Computed values

compound	symmetry	case	method	remark	result
hexagonal LiAgF2	P63/mmc	(11-20)-oriented surface, 4.4 Å thin film	PBE+D4	doubtful: it includes the strain energy of another functional's geometry	surface energy 0.68 J/m2
L11 PtCu	R-3m	(11-20)-oriented surface, 8.2 Å thin film	GGA-PBE	-	surface energy 1.91 J/m2
tetragonal La2CoIn8	P4/mmm	Pb(In) (site 3 of 3), x_Pb = 6.25%	GGA-PBEsol	-	density of states within about 0.4 eV of the Fermi level 0.489 states/eV per atom
WS2	P63/mmc	sheet, 2 layers	GLLB-SC	-	mean electron effective mass 0.62 m_e
monoclinic VW2Ge6	C2/m	-	GGA-PBE	-	density of states within about 0.4 eV of the Fermi level 0.361 states/eV per atom
monoclinic AlB3N2P2	Cm	neutral V(B) (site 1 of 3), supercell size: 32 atoms	PBE+D3(BJ)	-	mean outward shift of the defect site's first shell of neighbours -0.578 Å; largest shift of a host atom 0.670 Å
Zn3CdTe2Se2	Cmm2	-	HSE06@PBE	-	theoretical band gap 1.55 eV
cubic CaMgGe	F-43m	-	GGA-PBE	-	volume 26.1 Å³/atom
LaSi2TaO8	I-4m2	(100) surface, 6.9 Å film	PBE0@PBE	-	ionization energy 8.84 eV
Nb2CP	P63/mmc	-	r2SCAN meta-GGA	-	theoretical band gap 0.00 eV
InGa2Al2As5	Cm	-	GGA-PBE	-	hole mass (harmonic mean over directions) 0.102 m_e
monoclinic Ge2STe	Cm	I(S), (100) biaxial strain ε = -2% ({0001} in hexagonal indices), substitution fraction 1/9	r2SCAN meta-GGA	-	theoretical widest gap near the Fermi level 0.301 eV; theoretical gap between filled and empty levels 0.000 eV